According to HSE06+MBD (on r2SCAN+rVV10's structures), arsenic telluride [P$\bar{3}$1c] (scheme: MBD, parts: layers) has an E$_{exf}$ (HSE06+MBD) of 11.2 meV/Å^2.
At the HSE06+MBD (on r2SCAN+D4's structures) level, BH$_2$O$_5$P [P1] (scheme: MBD, parts: layers) shows an E$_{exf}$ (HSE06+MBD) of 48.9 meV/Å^2.